First-principles data

formula  symmetry  case  functional  remark  result
monoclinic hafnium oxide  -  H in an interstitial position paired with the O self-interstitial, μ_tot(q = 0) = 1 μB, μ_tot(q = -1) = 0 μB  DFT (r2SCAN)  one charge is never the lowest (negative U); such energies were too low in their lab check  photon energy of vertical emission on electron capture at charge 0, if radiative 2.06 eV
diamond cubic silicon  -  substitutional Au paired with C in an interstitial position, μ_tot(q = +1) = 2 μB, μ_tot(q = 0) = 1 μB  DFT (r2SCAN)  the same atoms are lower as another defect; the spin is unsure; such energies were too low in their lab check  photon energy of vertical emission on electron capture at charge +1, if radiative 0.68 eV; vertical photoionisation energy for hole release from charge state +1 0.09 eV
beta-gallium oxide  -  substitutional Ti on the Ga site paired with H in an interstitial position, 6-fold O-coordinated Ga site, mean distance 2.00 Å, total magnetic moment 0 μB for q = +2 and 1 μB for q = +1, metastable configuration for q = +1  HISS  the pair isn't bound at some charges; such values missed their lab check  photon energy of vertical emission on electron capture at charge +2, if radiative 0.79 eV; vertical optical transition energy for electron ionization at q = +1 3.15 eV
alpha-alumina  R-3c  substitutional vanadium on the Al site, μ_tot(q = +1) = 1 μB, μ_tot(q = 0) = 2 μB  DD-r2SCAN  such values missed their lab check  photon energy of vertical emission on electron capture at charge +1, if radiative 5.54 eV; vertical optical transition energy for electron ionization at q = 0 8.19 eV; vertical emission energy for radiative hole capture at charge state 0 1.96 eV; vertical photoionisation energy for hole release from charge state +1 4.61 eV
Si2N2O  Cmc21  Co on Si's site, net spin 6 μB at charge +1 and 5 μB at charge 0  HISS  such values missed their lab check  photon energy of vertical emission on electron capture at charge +1, if radiative 5.73 eV; vertical photoionisation energy for hole release from charge state +1 1.70 eV
rutile (titanium dioxide)  -  substitutional Tc on the Ti site, μ_tot(q = 0) = 3 μB, μ_tot(q = -1) = 2 μB  HISS  a lower electronic state was found; depends on the cell's size; the host also self-traps holes; such values missed their lab check  vertical emission energy for radiative hole capture at charge state -1 2.56 eV
cubic magnesium oxide  Fm-3m  substitutional vanadium on the Mg site, μ_tot(q = +2) = 1 μB, μ_tot(q = +1) = 2 μB  hybrid DFT (HSE06)  such energies were too low in their lab check  photon energy of vertical emission on electron capture at charge +2, if radiative 3.44 eV; vertical optical transition energy for electron ionization at q = +1 5.98 eV; vertical emission energy for radiative hole capture at charge state +1 0.56 eV; vertical photoionisation energy for hole release from charge state +2 3.09 eV
cubic yttrium oxide  -  substitutional Ni on the Y site, Y site with 6 O ligands, mean bond length 2.28 Å, net spin moment 1 μB when the charge is 0 and 2 μB when it is -1  DD-r2SCAN  the host also self-traps holes; such values missed their lab check  vertical emission energy for radiative hole capture at charge state -1 0.66 eV; vertical photoionisation energy for hole release from charge state 0 3.07 eV
hexagonal boron nitride  -  H in an interstitial position, μ_tot(q = 0) = 1 μB, μ_tot(q = -1) = 0 μB  HISS  one charge is never the lowest (negative U); such values missed their lab check  photon energy of vertical emission on electron capture at charge 0, if radiative 2.03 eV; vertical optical transition energy for electron ionization at q = -1 4.39 eV; vertical emission energy for radiative hole capture at charge state -1 1.86 eV; vertical photoionisation energy for hole release from charge state 0 4.23 eV
β-silicon nitride  -  vacant Si site paired with H in an interstitial position, N↑ − N↓ equivalent to 0 μB at q = -1 and 1 μB at q = -2, higher-lying local minimum at q = -2  HISS  a lower electronic state was found; one charge is never the lowest (negative U); such values missed their lab check  photon energy of vertical emission on electron capture at charge -1, if radiative 0.16 eV; vertical optical transition energy for electron ionization at q = -2 6.57 eV; vertical emission energy for radiative hole capture at charge state -2 0.06 eV; vertical photoionisation energy for hole release from charge state -1 6.46 eV
zinc-blende cadmium telluride  -  substitutional Ag on the Cd site, μ_tot(q = 0) = 1 μB, μ_tot(q = -1) = 0 μB  DFT (r2SCAN)  depends on the cell's size; such energies were too low in their lab check  photon energy of vertical emission on electron capture at charge 0, if radiative 0.98 eV; vertical optical transition energy for electron ionization at q = -1 1.09 eV; vertical emission energy for radiative hole capture at charge state -1 0.08 eV; vertical photoionisation energy for hole release from charge state 0 0.19 eV
4H-silicon carbide  -  substitutional B on the C site paired with a vacant C site, on two quasi-cubic C lattice sites, total spin moment 1 μB in the 0 charge state and 0 μB in the -1 charge state  DFT (r2SCAN)  such energies were too low in their lab check  photon energy of vertical emission on electron capture at charge 0, if radiative 0.26 eV; vertical optical transition energy for electron ionization at q = -1 1.56 eV; vertical emission energy for radiative hole capture at charge state -1 1.04 eV; vertical photoionisation energy for hole release from charge state 0 2.35 eV
antiferrodistortive strontium titanate  -  substitutional Ni on the Ti site, μ_tot(q = -1) = 1 μB, μ_tot(q = -2) = 2 μB  DFT (r2SCAN)  one charge is never the lowest (negative U); depends on the cell's size; may include a distortion of the host itself; such energies were too low in their lab check  photon energy of vertical emission on electron capture at charge -1, if radiative 0.56 eV; vertical photoionisation energy for hole release from charge state -1 1.74 eV
ordered Hf0.5Zr0.5O2  Pc  substitutional Sb on the Hf site, μ_tot(q = -4) = 1 μB, μ_tot(q = -5) = 0 μB  hybrid DFT (HSE06)  one charge is never the lowest (negative U); the same atoms are lower as another defect; an unsure charge correction; the host also self-traps holes; such energies were too low in their lab check  vertical emission energy for radiative hole capture at charge state -5 3.58 eV
argutite (germanium dioxide)  -  substitutional Sc on the Ge site, μ_tot(q = 0) = 1 μB, μ_tot(q = -1) = 0 μB  DD-r2SCAN  such values missed their lab check  photon energy of vertical emission on electron capture at charge 0, if radiative 2.62 eV; vertical photoionisation energy for hole release from charge state 0 2.38 eV
monoclinic zirconia  -  substitutional Ag on the Zr site, μ_tot(q = 0) = 1 μB, μ_tot(q = -1) = 0 μB  HISS  one charge is never the lowest (negative U); the same atoms are lower as another defect; such values missed their lab check  photon energy of vertical emission on electron capture at charge 0, if radiative 2.92 eV; vertical optical transition energy for electron ionization at q = -1 5.97 eV
wurtzite ZnO  P63mc  As on O's site, net spin 1 μB at charge +4 and 0 μB at charge +3  DD-r2SCAN  it has rearranged away from the named sites; one charge is never the lowest (negative U); the same atoms are lower as another defect; an unsure charge correction; such values missed their lab check  photon energy of vertical emission on electron capture at charge +4, if radiative 1.40 eV; vertical photoionisation energy for hole release from charge state +4 1.95 eV
zinc-blende gallium phosphide  -  antisite P on the Ga sublattice, μ_tot(q = +2) = 0 μB, μ_tot(q = +1) = 1 μB  HISS  such values missed their lab check  photon energy of vertical emission on electron capture at charge +2, if radiative 0.84 eV; vertical optical transition energy for electron ionization at q = +1 1.92 eV; vertical emission energy for radiative hole capture at charge state +1 0.62 eV; vertical photoionisation energy for hole release from charge state +2 1.70 eV
wurtzite gallium nitride  -  substitutional P on the N site paired with F in an interstitial position, N↑ − N↓ equivalent to 1 μB at q = +2 and 0 μB at q = +1, higher-lying local minimum at q = +1  DFT (r2SCAN)  it has rearranged away from the named sites; one charge is never the lowest (negative U); such energies were too low in their lab check  photon energy of vertical emission on electron capture at charge +2, if radiative 0.65 eV; vertical optical transition energy for electron ionization at q = +1 2.01 eV; vertical emission energy for radiative hole capture at charge state +1 0.35 eV; vertical photoionisation energy for hole release from charge state +2 1.71 eV
ZB indium phosphide  -  substitutional Ta on the In site, μ_tot(q = +2) = 0 μB, μ_tot(q = +1) = 1 μB  hybrid DFT (HSE06)  such energies were too low in their lab check  photon energy of vertical emission on electron capture at charge +2, if radiative 0.65 eV; vertical optical transition energy for electron ionization at q = +1 0.95 eV; vertical emission energy for radiative hole capture at charge state +1 0.40 eV; vertical photoionisation energy for hole release from charge state +2 0.70 eV
wurtzite aluminum nitride  P6_3mc  substitutional Sc on the Al site paired with a vacant Al site, μ_tot(q = -1) = 2 μB, μ_tot(q = -2) = 1 μB  DD-r2SCAN  such values missed their lab check  photon energy of vertical emission on electron capture at charge -1, if radiative 2.84 eV; vertical optical transition energy for electron ionization at q = -2 4.51 eV; vertical emission energy for radiative hole capture at charge state -2 2.14 eV; vertical photoionisation energy for hole release from charge state -1 3.81 eV
zinc-blende AlAs  F-43m  Cr on Al's site, net spin 3 μB at charge 0 and 4 μB at charge -1  hybrid DFT (HSE06)  such energies were too low in their lab check  photon energy of vertical emission on electron capture at charge 0, if radiative 0.91 eV; vertical optical transition energy for electron ionization at q = -1 1.29 eV; vertical emission energy for radiative hole capture at charge state -1 0.79 eV; vertical photoionisation energy for hole release from charge state 0 1.17 eV
low quartz (silica)  -  substitutional F on the O site paired with a vacant O site, N↑ − N↓ equivalent to 0 μB at q = +3 and 1 μB at q = +2, higher-lying local minimum at q = +3  HISS  one charge is never the lowest (negative U); the pair isn't bound at some charges; an unsure charge correction; such values missed their lab check  photon energy of vertical emission on electron capture at charge +3, if radiative 3.81 eV; vertical photoionisation energy for hole release from charge state +3 5.16 eV
rhombohedral perovskite lanthanum aluminate  -  substitutional Mg on the Al site, μ_tot(q = +2) = 3 μB, μ_tot(q = +1) = 2 μB  HISS  such values missed their lab check  photon energy of vertical emission on electron capture at charge +2, if radiative 4.11 eV; vertical photoionisation energy for hole release from charge state +2 2.04 eV
bixbyite indium oxide  Ia-3  indium–oxygen divacancy, In site with 6 O ligands, mean bond length 2.19 Å, net spin moment 1 μB when the charge is 0 and 0 μB when it is -1  DD-r2SCAN  one charge is never the lowest (negative U); such values missed their lab check  photon energy of vertical emission on electron capture at charge 0, if radiative 0.28 eV; vertical optical transition energy for electron ionization at q = -1 2.68 eV
cubic zinc sulfide  -  substitutional Ge on the Zn site, μ_tot(q = +2) = 0 μB, μ_tot(q = +1) = 1 μB  DD-r2SCAN  such values missed their lab check  photon energy of vertical emission on electron capture at charge +2, if radiative 1.17 eV; vertical optical transition energy for electron ionization at q = +1 2.90 eV; vertical emission energy for radiative hole capture at charge state +1 1.04 eV; vertical photoionisation energy for hole release from charge state +2 2.77 eV
hexagonal La2O3  P-3m1  C on La's site, net spin 1 μB at charge -2 and 2 μB at charge -3, in a metastable form at charge -2  DFT (r2SCAN)  one charge is never the lowest (negative U); the same atoms are lower as another defect; such energies were too low in their lab check  photon energy of vertical emission on electron capture at charge -2, if radiative 0.38 eV; vertical optical transition energy for electron ionization at q = -3 2.66 eV